Simulation summary

formula; space group; system; functional; remark; result; experiment
KAuF4; I4/mcm; neutral F vacancy, 24-atom cell; HSE06@PBE; doubtful; calculated widest gap near the Fermi level 2.546 eV; -
rutile HfO2; -; -; PBE0; -; calculated band gap 6.3 eV; HfO2 (monoclinic, P21/c): band gap = 5.8 eV
Ga3Pt2; P-3m1, #164; -; GGA-PBEsol; -; density of states within about 0.2 eV of the Fermi level 0.230 states/eV per atom; -
B2NP; R3m, #160; -; GGA-PBE; -; volume 9 Å³ per atom; -
Mg2BiSb3O12; Cmm2; neutral Mg vacancy (site 1 of 2), 36-atom cell; r²SCAN; -; "net spin moment of the cell 1.903 μB; largest spin moment on one atom 0.464 μB"; -
ordered NbAs0.5P0.5; Pc, #7; (010) surface plane, 4.8 Å film; GGA-PBE; -; work function 4.8 eV; -
D1a Ni4W; -; (110) surface plane, 12.0 Å film; vdW-DF; -; work function 4.0 eV; -
HfZrO4; Cmmm; Bi substituting for Zr, 1 in 4; GGA-PBE; doubtful: it includes the strain energy of another functional's geometry; substitution energy 8.0 eV; -
B20 GeRu; -; (001) surface plane, 4.9 Å film; GGA-PBE; -; "mean distance to the nearest neighbour 2.413 Å; distance between the film's outermost nuclei 3.113 Å; shortest distance between two atoms 2.413 Å"; -
CuInSTe; R3m, #160; Cd replacing Cu (CdCu), 1 in 7; r²SCAN; -; "lattice constant a 4.270 Å; lattice constant c 20.32 Å; mean distance from the doped site to its 4 nearest neighbours 2.736 Å; change in volume per atom 3.154 %"; -
SnGeO4; Pmn21; (100) surface, 4.6 Å film; GGA-PBEsol; -; calculated smallest direct gap 0.182 eV; -
CN2Nb2Ta; Immm, #71; -; PET-MAD-S 1.6 (machine-learned potential); -; volume 11 Å³ per atom; -
α-AlNaO2; -; Ge replacing Al (GeAl), 1 in 16; r²SCAN+D3(BJ); -; substitution energy 6.7 eV; -
ordered Ge0.4Si0.6; C2/m, #12; (001) surface plane, 5.4 Å film, hydrogen-capped; HSE06@PBE; -; ionization energy 5.7 eV; -
Ba2N; R-3m, #166; (10-11) surface plane, 10.1 Å film; rev-vdW-DF2; doubtful: it includes the strain energy of another functional's geometry; surface energy 0.3 J/m²; -
Fe4Ni3; C2/m, #12; -; EAM (force field); without LO-TO splitting; highest zone-center phonon 372 cm⁻¹; -
GeSi2N4; P21/m; (010) surface, 5.9 Å film; GGA-PBE; -; ionization energy 6.2 eV; -
Al2CuS4; -; neutral vacancy on the Al sublattice (VAl) (4-fold site) in a sheet, 28-atom cell; GGA-PBEsol; -; "height between the outermost atoms 8.793 Å; mean outward shift of the defect site's first shell of neighbours -0.162 Å; largest shift of a host atom 0.313 Å"; -
ordered Hf0.75Zr0.25O2; I-42m, #121; Si replacing Hf (SiHf) (site 2 of 2), 16.7% Si; HSE06@PBE; -; "calculated widest gap near the Fermi level 6.142 eV; calculated gap between filled and empty levels 6.142 eV"; -
WMoO6; Pm; Ta substituting for W, 1 in 4; rev-vdW-DF2; -; substitution energy -0.2 eV; -
CTi2Zr; P63/mmc, #194; (11-20) surface plane, 6.1 Å film; PW91; -; work function 2.7 eV; -
alpha-PbO2-type GeO2; -; (001) surface plane, 9.6 Å film; GGA-PBEsol; -; ionization energy 7.6 eV; -
CuSnO2; P4mm; sheet, 3 layers; rev-vdW-DF2; -; cleavage energy 0.3 J/m²; -
ZrTiN2; C2/m; Hf substituting for Zr (site 2 of 2), 11.1% Hf; GGA-PBEsol; -; density of states within about 0.4 eV of the Fermi level 0.409 states/eV per atom; -
Al2Mg; I4/mmm, #139; -; revTPSS; -; density of states within about 0.4 eV of the Fermi level 0.415 states/eV per atom; -
ordered CuIn0.5Al0.5O2; P-3m1, #164; (11-20) surface plane, 6.1 Å film; GGA-PBEsol; -; ionization energy 4.8 eV; -
ZrNi2; Fd-3m; Na substituting for Zr, 1 in 8; GGA-PBE; -; "lattice constant a 6.959 Å; mean distance from the doped site to its 16 nearest neighbours 2.926 Å; change in volume per atom -0.484 %"; -
PdCd3; Pm-3m; (111) surface, 7.2 Å film; GGA-PBE; -; calculated band gap 0.0 eV; -
Al3Cu2Ni; P2/m, #10; Fe replacing Ni (FeNi), 1 in 4; r²SCAN; -; density of states within about 0.4 eV of the Fermi level 0.271 states/eV per atom; -
NaSb; P21/c, #14; (001) surface plane, 11.2 Å film; HSE06@PBE; -; calculated band gap 1.3 eV; bulk NaSb (P21/c): band gap = 0.82 eV
AlO3Sc; R3c, #161; -; GGA-PBE; doubtful; electron effective mass 2.91 electron masses; -
CaN2; I4/mmm, #139; O replacing N (ON), 1 in 16; r²SCAN; -; substitution energy -1.7 eV; -